{"formula": "glassy InGaZnO4", "case": "O atom (bonded to 1 In and 3 Zn; 2.68 Å from the defect) at an O vacancy (charge +2; the missing O was bonded to 1 In and 3 Zn; nearest metals Zn at 2.0 Å, In at 2.2 Å, Zn at 2.4 Å, Zn at 2.7 Å and Zn at 3.3 Å)", "xc": "r²SCAN", "remark": "such values missed their lab check; a learned potential made the glass; includes a lasting rearrangement of the glass", "C_Q (e²qQ/h) of ¹⁷O [MHz]": 2.95, "electric-field-gradient (EFG) asymmetry η": 0.26}